Calculated properties

the gas-phase dissociation PO2(OH) → PO(OH) + O
functional: ωB97M-V//ωB97X-D3(BJ)
remark: not checked against measurements
bond dissociation energy D_0: 4.85 eV

bare ruthenium(0001), reaction RuO4 → RuO3* + O* at a full inhibitor layer of 1,2,4-triazole (bound by triazole → C2H3N3*; 3.8 per nm²), less one molecule per cell,, 1.57 nm² of surface per supercell
functional: rev-vdW-DF2//r2SCAN+rVV10
remark: not checked against measurements; from a constrained structure, not a true saddle
transition-state energy relative to the separated reactants: -4.35 eV
transition-state destabilization by the inhibitor (positive if raised), inhibited minus uninhibited surface at their respective best sites: 0.19 eV

monoclinic (P21/c) HfO2 with Sc on 6.25% of the cation sites and compensating vacancies on 1.56% of the O sites, clamped to the polar phase's (111) plane at +2% biaxial strain, in its own lowest orientation, one quasi-random Hf30Sc2O63 cell
functional: r2SCAN+rVV10
mass density ρ: 10.096 g/cm3
effective frequency of the polar lattice vibrations: 341 cm^-1

cyclo[CCH(O)CHCHCHCH]* → cyclo[CCH(O)CCHCHCH]* + H* on Mo(111)
functional: RPBE//rev-vdW-DF2
remark: not checked against measurements
reaction energy with each species adsorbed separately: -0.20 eV

anion dissociation (Rh(O)H⁻ → RhO + H⁻, gas phase)
functional: ωB97M-V//ωB97X-D3(BJ)
remark: not checked against measurements; a ground state's spin is unsure
fragmentation energy at 0 K: 3.44 eV

otherwise hydrogen-terminated Si(110) surface, band of the Si-H stretch of SiH bonded to Ge and two Si (one mode per cell) at the reacting site after the step SiH2Cl2(g) → SiH2Cl* + Cl* (at two bonded surface atoms (bare Ge and bare Ge)), computational cell 1.3 nm² in area
functional: PBEsol
remark: not checked against measurements; the product may have lower forms
IIR per cell (E ⊥ surface): 1.5 km/mol

amorphous InGaZnO4, In atom (bonded to 6 O; 3.74 Å from the defect) at interstitial H (charge -1; as H on metal; nearest metals Zn at 1.8 Å, In at 1.8 Å, In at 2.6 Å, In at 3.2 Å and Ga at 3.3 Å)
functional: r²SCAN
remark: not checked against measurements; a learned potential made the glass; usually not the lowest form at this charge; includes a lasting rearrangement of the glass; without the cell's charged background, about 0.2 eV higher per unit of positive charge; with the core hole its sign may differ
ΔEB(In 1s, initial state) with respect to the pristine-film In average: -0.61 eV
initial-state In 1s core-level binding energy shift relative to the same atom in the defect-free structure: -0.05 eV

the gas-phase dissociative electron attachment e⁻ + SiH3I → SiH3 + I⁻
functional: PBE0-D3(BJ)//ωB97X-D3(BJ)
remark: not checked against measurements
thermodynamic threshold energy at 0 K: 0.14 eV

polar Pca2₁ phase of HfO2 with 6.25 cat.% Si, coherent with the (001) plane of the polar phase at -2% biaxial strain, in its own most stable orientation, one SQS supercell (Hf30Si2O64)
functional: r2SCAN+rVV10
effective coordination number of Si: 5.0
average first-shell bond length of Si: 1.777 angstrom
effective coordination number of Hf: 6.6
average first-shell bond length of Hf: 2.110 angstrom
effective coordination number of O: 3.1
average first-shell bond length of O: 2.070 angstrom

•Si≡C_3 centre near the polar-face 4H-SiC/SiO2 interface, 0.8 Å into the 4H-SiC from interface 1, the Si face, (0001), of 4H-SiC against SiO2, total charge 0, reaction: Si• + NH3 → Si-NH2 + H
functional: r2SCAN+rVV10
remark: one path at one site in one model; an end point may not be fully relaxed; not checked against measurements
EFS − E(DB⁰) − E(NH3, gas): 1.65 eV

free-standing (100) slab of tetragonal (P42/nmc) HfO2 with 8 cation layers, 3 O replaced with 3 NH per face per 37 Å² surface unit cell, indices based on a 3.6 × 3.6 × 5.2 Å unit cell
functional: one-shot HSE06 on r2SCAN+rVV10 orbitals and geometries
remark: not checked against measurements; it may have no barrier to the lower form; sensitive to the arrangement of H; only metastable; the k-mesh can miss a band edge
ionisation energy I (mean of top and bottom faces): 5.29 eV
Eea averaged over the two sides: 0.85 eV
computed band gap (counting any surface states): 4.4 eV

bare copper(111), reaction 2 CH3S* → (CH3S)2 at a full inhibitor layer of methanethiol (bound by MeSH → CH3S* + ½ H2; 6.1 per nm²), 1.48 nm² of surface per supercell
functional: transition-state theory on rev-vdW-DF2//r2SCAN+rVV10
remark: r2SCAN+rVV10 missed its lab check on layers' densities and losses; with estimated vibrations
log10 of the site-normalized net reaction rate in s⁻¹ at 150 °C, with competing channels neglected: -8.3
log10 of the site-normalized net reaction rate in s⁻¹ at 250 °C, with competing channels neglected: -3.4
log10 of the site-normalized net reaction rate in s⁻¹ at 350 °C, with competing channels neglected: -0.2
log10 of the site-normalized net reaction rate in s⁻¹ at 450 °C, with competing channels neglected: 2.1